* orthorhombic TaNbB₂ [No. 38]: DFT (r2SCAN) density 10.84 g/cm³, energy above competing phases -1 meV/atom, cohesive energy 7.56 eV/atom, states at Fermi level 0.22 per eV per atom
* cubic Nb₁₅MoCo₁₆Sn₁₆ [No. 217]: DFT (r2SCAN) density 8.65 g/cm³, energy above competing phases 17 meV/atom, cohesive energy 5.02 eV/atom, states at Fermi level 0.26 per eV per atom
* rhombohedral BiSiS₃ [No. 148]: DD-r²SCANH with spin-orbit coupling excess of the least direct gap over the band gap by DD-r2SCANH 0.00 eV
* rhombohedral Ga₂Al₅Te₁₀ [No. 146]: r²SCAN+rVV10 density 4.74 g/cm³, energy above competing phases 7 meV/atom, cohesive energy 3.40 eV/atom
* tetragonal Lu₅Ag₂Sb [No. 140], (114) face: r²SCAN+rVV10 surface energy 1.32 J/m2
* monoclinic Mg₄ZnO₅ [No. 12], Zr(Mg) center: the study of a defect in DD-RSH-CAM (with r²SCAN's lattice and size correction) defect's donor level by DD-RSH-CAM, below the conduction-band bottom 0.64 eV, defect's deepest level by DD-RSH-CAM, from the nearer band edge 1.25 eV
* orthorhombic Ni₃(Se₂O₇)(SeO₄)₂ [No. 63]: r²SCAN+U+rVV10 volume 12.5 Å³/atom
* triclinic Cs₂NiPt₃Ge₄ [No. 1]: DFT (r2SCAN) bulk modulus 74 GPa